the second transition state in the aqueous cleavage of the Si-H bond of Si(OSiH3)3-H (a cluster model of silicon's native oxide) by HO2⁻ (keeping its O-O bond) (3 further explicit waters, etchant at 1 mol/L, associative path; at this point: Si-H breaks and H transfer) was studied in ωB97M-V/SMD//B3LYP-D4, where its Si-H Wiberg bond order (bond to the leaving group) equals 0.24, its intrinsic atomic orbital charge on the central Si equals 1.79 e and its intrinsic atomic orbital charge on the leaving H equals -0.27 e. An O atom (bonded to 1 In, 1 Ga and 1 Zn; 3.86 Å from the defect) at interstitial H (charge -1; as H on metal; nearest metals In at 1.9 Å, In at 2.2 Å, Ga at 2.6 Å, Ga at 2.6 Å and Zn at 2.8 Å) in a-InGaZnO4 was studied in r2SCAN (remark: not checked against measurements; a learned potential made the glass; usually not the lowest form at this charge; without the cell's charged background, about 0.2 eV higher per unit of positive charge; with the core hole its sign may differ), where its initial-state O 1s binding-energy shift (relative to its element's mean in the defect-free film) equals -0.11 eV and its initial-state O 1s binding-energy shift (relative to the same atom without the defect) equals -0.04 eV. Within rev-vdW-DF2, N2 adsorbed on Mo(110) precovered with 7.1 NH per nm² (1.12 nm² cell) (remark: the layer has a lower arrangement that the search missed; the search may have missed a lower arrangement of the layer) is found to have a shortest bond from adsorbate N to surface Mo of 2.06 Å and a N-N bond length within the adsorbate of 1.31 Å. Within r2SCAN, a Cl_S-H_i pair in 2H-MoS2 (P6_3/mmc, No. 194) (2H polytype, experimental lattice constants, charge state 0) is found to have a Bader charge of Mo (one atom 2.5 Å from the defect's centre, the lower in value of 2 sorts there) of 1.17 e, a Bader charge of Mo (mean over 2 atoms 2.5 Å from the defect's centre, the higher in value of 2 sorts there) of 1.26 e, a Bader charge of S (one atom 3.0 Å from the defect's centre, the lower in value of 2 sorts there) of -0.67 e, a Bader charge of S (mean over 2 atoms 3.0 Å from the defect's centre, the higher in value of 2 sorts there) of -0.61 e, a Bader charge of S (mean over 2 atoms 3.2 Å from the defect's centre) of -0.63 e and a Bader charge of S (mean over 2 atoms 3.5 Å from the defect's centre) of -0.59 e. Within optB88-vdW//r2SCAN+rVV10, the reaction O-H* + Ru(EtCp)2 → O-Ru(EtCp)* + EtCpH (Ru(EtCp)2 = bis(ethylcyclopentadienyl)ruthenium) at a full inhibitor layer of butylphosphonic acid (bound by BuPO3H2 + OH* → PC4H10O3* + H2O; 3.3 per nm²), less one molecule per cell, on amorphous HfO2 with 6.7 OH/nm² (1.19 nm² supercell) (remark: not checked against measurements; an unconfirmed saddle; one patch of a glass that a learned potential made) is found to have a transition-state energy (relative to the separated reactants) of 0.30 eV, an activation barrier (from the adsorbed state) of 1.84 eV and a shift of the transition-state energy by the inhibitor (inhibited less uninhibited surface, each at its best site) of -0.11 eV. gaseous GeOBr2⁺ (doublet, cation of: dibromooxogermanium) was studied in ωB97X-D3(BJ), where its Hirshfeld charge on the Ge atom equals 0.67 e, its Hirshfeld charge on the O atom equals -0.06 e, its Hirshfeld charge on each Br atom equals 0.20 e, its Hirshfeld spin population on the Ge atom equals 0.03, its Hirshfeld spin population on the O atom equals 0.93 and its Hirshfeld spin population on each Br atom equals 0.02. Within PBEsol, Cl at the coincidence interface of Cu(001) with TiN(001) (one solute atom per 0.83 nm², matched at 13:9 surface cells, rotated by 33.7°, TiN strained by 1.5% and 1.5%) (remark: not checked against measurements; an idealized interface, with no sites tried inside the TiN) is found to have a segregation energy from a substitutional site in bulk Cu (negative if bound) (most stable site) of -1.65 eV. One N2 molecule in amorphous porous organosilicate (SiCOH) with a 2:3 molar ratio of methyl groups to silicon (Si27C18O45H54 structural model) was studied in PBE0-D3(BJ) on r2SCAN+rVV10 geometries (remark: not checked against measurements; the glass is a bond-switching model; in some cells a lower path may be missing, or the top is approximate, as no saddle converged, or what the saddle joins is unconfirmed), where its barrier to permeation (highest point of the easiest path through the glass, relative to the free gas, median over 5 cells) equals -0.13 eV and its barrier to diffusion (highest point of the easiest path through the glass, relative to the lowest site, median over 5 cells) equals 0.08 eV.